First-principles data

Calculations on the initial uptake of MoCl5 after the inhibitor (dimethylamino)trimethylsilane (100 Pa; a layer with a one-molecule gap in each cell wherever it stays) on clean Pt(111) compared with amorphous SiO2 with an OH density of 4.1 nm⁻² (partial pressure of the precursor: 10 Pa) with transition-state theory on rev-vdW-DF2//r2SCAN+rVV10 (no better than guessing on published processes) (remark: this method missed its lab check on sticking probabilities; first steps on ideal surfaces, not a film's selectivity; one patch of a glass that a learned potential made; the slab has a lower form; this approach missed its lab check on selectivity; uptake on Pt(111) may be too high) yield a log10 of the uptake rate on Pt(111) over that on SiO2 (250 °C) of 8.4.